Calculated properties

* Mo(c-C(CHCH₃)CHCHCHCH)* → Mo* + c-C(CHCH₃)CHCHCHCH* on Mo(110): harmonic transition-state theory on rev-vdW-DF2 (remark: this method missed its lab check on barriers) lg(k_rev/s⁻¹) at 300 °C, site-normalised, unit coverages 10.8
* the reaction OH* → H* + O* on Al/Rh-terminated RhAl(110) precovered with 5.9 Al(CH3) per nm², 1.01 nm² cell: harmonic transition-state theory on RPBE//rev-vdW-DF2 (remark: an adsorbed state may be short-lived; the layer rearranges into a higher form than its reference, and a lower one may exist; only an estimate, as no saddle converged) lg(k_rev/s⁻¹) at 300 °C, site-normalised, unit coverages 8.7
* reaction RhO(Cp)* → RhO* + (Cp)* on Rh(100): harmonic transition-state theory on optB88-vdW//rev-vdW-DF2 (remark: the same calculation in rev-vdW-DF2 missed its lab check on barriers) lg(k_rev/s⁻¹) at 300 °C, site-normalised, unit coverages 5.0
* reaction Al(EtCp)(CH3)* → Al(CH3)* + (EtCp)* on Al-terminated NiAl(100): harmonic transition-state theory on rev-vdW-DF2 (remark: this method missed its lab check on barriers) lg(k_rev/s⁻¹) at 300 °C, site-normalised, unit coverages -1.0
* the reaction Ta((CH3)3CN)(N(CH3)2)2(NH3)* → Ta((CH3)3CN)(N(CH3)2)2(NH2)* + H* on N-terminated ε-TaN(10-11): harmonic transition-state theory on optB88-vdW//rev-vdW-DF2 (remark: the same calculation in rev-vdW-DF2 missed its lab check on barriers) lg(k_rev/s⁻¹) at 300 °C, site-normalised, unit coverages -7.2
* elementary step *H₂O₂ → *OOH + *H on Ir(111) in the presence of 1.9 adsorbed MeCp per nm², slab area 1.61 × 10⁻¹⁴ cm² per cell: harmonic transition-state theory on optB88-vdW//rev-vdW-DF2 (remark: the same calculation in rev-vdW-DF2 missed its lab check on clean surfaces' barriers; an adsorbed state may be short-lived) lg(k_rev/s⁻¹) at 300 °C, site-normalised, unit coverages 7.2
* reaction Ru(CH2CHCHCH2)(PhEt)* → Ru(cyclo[C(CHCH3)CHCHCHCHCH])(CH2CHCHCH2)* + H* on Ru(0001), PhEt: ethylbenzene: harmonic transition-state theory on rev-vdW-DF2 (remark: this method missed its lab check on barriers; an adsorbate's ring lies on the surface, and has nearly left its metal; the barrier may be far too high, as the path may not begin at the reactant's lowest pose) lg(k_rev/s⁻¹) at 300 °C, site-normalised, unit coverages -1.9
* dissociation of adsorbed Mo(CO)₆ into adsorbed Mo(CO)₅ and CO on the Si-terminated Mo₅Si₃(110) surface: harmonic transition-state theory on optB88-vdW//rev-vdW-DF2 (remark: the same calculation in rev-vdW-DF2 missed its lab check on barriers; a ligand is bound by another atom than usual) lg(k_rev/s⁻¹) at 300 °C, site-normalised, unit coverages -10.2